Computed values

Task: estimate the LDA (VWN) result for Mo₄NbTi [F4̄3m, cubic].
Answer: electronic density of states near the Fermi level (within about 0.2 eV) 0.871 states/eV per atom

Q: What does LDA give for AlAsN₂Zr₄ [P6̄m2, hexagonal]?
A: The electronic density of states near the Fermi level (within about 0.2 eV) is 0.325 states/eV per atom.

Task: estimate the r2SCAN result for Ba₂Cu₃S₅ [Cmmm, orthorhombic].
Answer: electronic density of states near the Fermi level (within about 0.2 eV) 0.320 states/eV per atom

Q: What does optB88-vdW give for IrTa₂W₂ [I4/mmm, tetragonal]?
A: The electronic density of states near the Fermi level (within about 0.2 eV) is 0.780 states/eV per atom.

Q: What does TPSS give for NbMoCN [R3m] (at 2.5 GPa)?
A: The electronic density of states near the Fermi level (within about 0.2 eV) is 0.426 states/eV per atom and the avg. Fermi velocity vF is 4.845 10⁵ m/s.

Task: estimate the WC result for LuMo₅ [P4/mmm, tetragonal] (ε = +1% along [100], all other strain components zero).
Answer: electronic density of states near the Fermi level (within about 0.2 eV) 0.775 states/eV per atom

Task: estimate the AM05 result for Si₇Sn [P3m1, trigonal] (-2.4% uniaxial deformation along [11̄00]).
Answer: electronic density of states near the Fermi level (within about 0.2 eV) 0.089 states/eV per atom, strain energy 4.052 meV atom⁻¹ and σ (uniaxial, tension positive) -2.631 GPa

Q: What does HSE06 give for BaGe₂YZn₂ [P3̄m1, trigonal] (fixed BaCaZn₂Ge₂ cell)?
A: The electronic density of states near the Fermi level (within about 0.2 eV) is 0.541 states/eV per atom.

Task: estimate the HSE06 result for InTa₇ [Fm3̄m, cubic] (remark: doubtful: the average over energy may be far from the value at the Fermi level itself, and can even change the other way).
Answer: electronic density of states near the Fermi level (within about 0.2 eV) 0.839 states/eV per atom

Task: estimate the HLE17 result for AuMg₄Tl [I422, tetragonal].
Answer: electronic density of states near the Fermi level (within about 0.2 eV) 0.355 states/eV per atom

Q: What does LAK give for L12 Pt₃Ti (ε = +2% along [111], all other strain components zero)?
A: The electronic density of states near the Fermi level (within about 0.2 eV) is 0.352 states/eV per atom, the avg. Fermi velocity vF is 2.688 10⁵ m/s, the strain energy is 7.176 meV atom⁻¹ and the σ (uniaxial, tension positive) is 7.127 GPa.

Task: estimate the r²SCAN+D3(BJ)-ATM result for AuCu [P6/mmm, hexagonal].
Answer: electronic density of states near the Fermi level (within about 0.2 eV) 0.307 states/eV per atom